Calculations on HfO$_2$ with the monoclinic P21/c structure, La acceptors on 6.25% of the cation sublattice, O-site vacancies (1.56%) providing charge compensation (epitaxially strained to the (001) plane of the polar phase at 0% biaxial strain, in its own lowest-energy orientation, single Hf$_{30}$La$_2$O$_{63}$ SQS) with r²SCAN+rVV10 yield an angle between the a and c axes of the monoclinic cell (β) of 98.2 °, a volume/cation of 34.56 Å3 and a half the trace of the in-plane stress tensor (tensile positive) of -0.8 GPa.

With r²SCAN ΔSCF on r²SCAN+rVV10 geometries, we obtain for a C atom (in C5H5Mg; bonded to H, 2 C and Mg; one of 2 alike) of reacted MgCp2 (split into C5H5Mg (on N and Si) and C5H5 (on Si)) on clean β-Si$_3$N$_4$(0001) slab (coverage = 0.67/nm2) (remark: not checked against measurements; the surface is metastable, as it has a lower form; other products may be lower) a carbon 1s core-electron binding energy shift (ΔCEBE) relative to the C site bonded to H, 2 C and Mg in a free magnesocene molecule of 0.23 eV, a ΔE$_{IS}$(C 1s) vs. C bonded to H, 2 C and Mg in gaseous MgCp2 of 1.60 eV and a final-state component of the C 1s core-level shift (CLS) vs. C bonded to H, 2 C and Mg in gas-phase magnesocene of -1.37 eV.

With optB88-vdW//rev-vdW-DF2, we obtain for H$_2$O* → OH* + H* on Rh(211) with 1.7 hfac ligands per nm² preadsorbed (1.78 nm² cell, hfac: hexafluoroacetylacetonate) (remark: the same calculation in rev-vdW-DF2 missed its lab check on clean surfaces' barriers; the layer rearranges into a lower form than its reference; the layer has a lower arrangement that the search missed; counts from the reactant's rearranged layer; the search may have missed a lower arrangement of the layer) a reaction barrier measured from the adsorbed reactant of 1.13 eV.

Calculations on a Hg substitutional ($\mathrm{Hg_{C}}$) in diamond (carbon) (charge -1, spin 1/2, about C3v symmetry, nucleus: C with 3 C at 1.49 Å and 1 Hg at 1.96 Å, with the most spin) with r²SCAN on HSE06 geometries (remark: in a test radical the isotropic part was over 25% off the all-electron value) yield an isotropic ¹³C hyperfine coupling constant of 95.7 MHz and a dipolar part of the ¹³C hyperfine interaction, (A∥ − A$_{iso}$)/2 of 54.1 MHz.

Calculations on Rh migration by the vacancy mechanism in Mo3Si [Pm-3n] (on Mo's site, paired with a vacancy of Mo) with RPBE on r²SCAN geometries (remark: the same calculation in r2SCAN missed its lab check; an upper bound) yield a diffusion activation energy at constant vacancy concentration of 1.99 eV.

With DD-r²SCAN, we obtain for a S antisite on the Zn site ($\mathrm{S_{Zn}}$) in zincblende zinc sulfide (total magnetic moment 1 μB for q = +1 and 0 μB for q = 0) (remark: such values missed their lab check) a Franck–Condon relaxation energy in charge state +1 after a vertical transition from charge state 0 of 0.52 eV, a Huang–Rhys factor for lattice relaxation after the charge-state change 0 → +1, evaluated in charge state +1 of 32, an energy of the effective phonon mode at charge +1, 1D configuration coordinate for the +1/0 transition of 15 meV, a Franck–Condon relaxation energy in charge state 0 after a vertical transition from charge state +1 of 0.61 eV, a Huang–Rhys factor for lattice relaxation after the charge-state change +1 → 0, evaluated in charge state 0 of 25 and an energy of the effective phonon mode at charge 0, 1D configuration coordinate for the +1/0 transition of 22 meV.

With PBEsol on rescaled r²SCAN geometries, we obtain for the B-H pair (interstitial B and interstitial H) in Ru (ruthenium) [P6$_3$/mmc] (96-site supercell, B–H distance 2.72 Å, 2 shared host neighbors, B coordinated by 6 Ru and H by 6 Ru) (remark: not checked against measurements) an E$_b$ (positive if bound) of -0.025 eV.

Calculations on zinc blende GaN with Zn on 16.7% of the cation sites and Sn on 16.7% of the cation sites (stress-free, one quasi-random Ga32Zn8Sn8N48 cell) with r2SCAN (remark: not checked against measurements) yield a relative energy (wurtzite phase = 0) of -7.6 meV per formula unit.